Computed values

With PBEsol, we obtain for TlBi (#221) a cell parameter a of 3.891 angstrom, a crystallographic density D_x of 11.65 g/cc, an average nearest-neighbor distance of 3.369 angstrom and a minimum nearest-neighbour distance for Bi of 3.369 angstrom. Measurements on it find a = 3.99 Å (CsCl type (B2)).